Computed values

formula & symmetry & functional & bulk modulus [GPa] \\
\hline
ordered HgS$_{0.5}$Te$_{0.5}$ & I-42d, tetragonal & PET-MAD-S 1.6+D3(BJ) (machine-learned potential) & 49 \\